Simulation summary

According to DFT (r2SCAN), NaNpGeO5 in C2/c has a magnetic moment of 0.00 μB/atom.
At the r²SCAN+rVV10 level, Cr2PaSe6 in C2/m, monoclinic shows a magnetic moment of 0.62 μB/atom.